the calcium neptunium phosphide CaNpP2 (R-3m, rhombohedral) was studied in r²SCAN, where its number of 6d electrons per neptunium atom in filled states equals 2.5, its number of 5f electrons per neptunium atom in filled states equals 4.0, its centroid of the occupied Np 5f PDOS (EF = 0) equals -0.66 eV, its number of 3p electrons per phosphorus atom in filled states equals 4.0 and its centroid of the occupied P 3p PDOS (EF = 0) equals -1.70 eV.
Within r²SCAN, calcium tetraboride (CaB4) (P4/mbm, tetragonal) is found to have an unscreened plasma frequency of 2.75 eV, a Fermi velocity vF (rms) of 4.73 ×10⁵ m/s, a product of resistivity and mean free path of 32.9 ×10⁻¹⁶ Ω m², a smallest principal plasma frequency of 2.54 eV, a plasma frequency along the direction where it is highest of 3.12 eV and a resistivity × MFP along the best axis of 25.9 ×10⁻¹⁶ Ω m².
intermetallic La2AgZn3Al4 (P-4m2, tetragonal) was studied in r²SCAN, where its bare Drude plasma energy equals 4.51 eV, its unscreened plasma energy (minimum over polarisation directions) equals 4.07 eV, its lowest volume plasmon energy Ep equals 12.88 eV, its plasmonic quality factor −ε1/ε2 at 633 nm equals 0.08, its solar absorptance αs (opaque) equals 40 % and its daylight transmission at 10 nm thickness equals 21 %.
the zirconium tin silicide Zr5Sn2Si2 (Cmce, orthorhombic) was studied in r²SCAN, where its bare Drude plasma energy equals 2.77 eV, its unscreened plasma energy (minimum over polarisation directions) equals 1.95 eV, its lowest volume plasmon energy Ep equals 16.65 eV, its solar absorptance αs (opaque) equals 48 %, its daylight transmission at 10 nm thickness equals 28 % and its hyperbolic bandwidth equals 0.00 eV.